CdZnO2 (P3m1), (11-20) facet, film thickness 5.2 Å by HSE06@PBE → electron affinity (EA) 4.63 eV
GeF2 (germanium(II) fluoride) (P41212) by r2SCAN+rVV10 → formation energy -2.20 eV/atom; vs measured: GeF2 (P212121): formation enthalpy -157.3 kcal/mol (single crystal, 298 K, fluorine bomb calorimetry)
Sn4Se5S3 (Cm), nanosheet, layer number N = 1 by HSE06@PBE → theoretical E_gap 1.45 eV
ZrSnS2Te2 (P3m1), La substituting for Zr, 1 in 4 by PBE+D3(BJ) → density of states within about 0.4 eV of the Fermi energy 0.338 states/eV per atom
zinc-blende ZnS (F-43m), (110) surface, 7.6 Å film by PBEsol+D3 (remark: doubtful: it includes the strain energy of another functional's geometry) → surface energy 0.75 J m⁻²
WMoSe4 (Cm), nanosheet, 2-layer stack by r2SCAN+D3(BJ) (remark: doubtful) → E_vac − E_VBM 5.27 eV
SnSi5C3Ge3 (Pm) by PBE → density of states within about 0.4 eV of the Fermi energy 0.097 states/eV per atom
CdZnAl2Ga2O8 (C2/m) by PBE → average bond length from Ga to its 4 closest atoms 2.029 angstrom, average bond length from Al to its 4 closest atoms 1.834 angstrom
HgZnTe2 (R3m), (11-20) facet, film thickness 4.4 Å by PBEsol → E_vac − E_VBM 5.22 eV
LiRuSn4 (I4/mcm), neutral Li antisite on the Ru site, cell size N_atoms = 24 by PBE → density of states within about 0.4 eV of the Fermi energy 0.354 states/eV per atom
TaNb4N5 (P-6m2) by PET-OMAD-S (machine-learned potential) → B0 300 GPa
MnPd4Zn (P21/m), (010) facet, film thickness 6.2 Å by r2SCAN (remark: not the ground state) → net magnetization 0.82 μB/atom
MgZn4O5 (R-3m), neutral Mg vacancy, 40-atom cell, μi = μi(pure element) by r2SCAN → formation energy E_f 7.69 eV
InSb (indium monoantimonide) (Pmmn), (010) facet, film thickness 12.0 Å by PBE → mean NN distance 3.081 angstrom, separation of the film's two opposite outermost atomic planes 9.787 angstrom, minimum nearest-neighbour distance 3.080 angstrom
GaAl2AsSb2 (P1), neutral Al vacancy (site 1 of 4), 24-atom cell, μi = μi(pure element) by PBE (remark: doubtful) → formation energy E_f 2.12 eV
Zn2GeSiN4 (Pc) by PBE → directionally averaged hole effective mass (harmonic mean) 0.682 m₀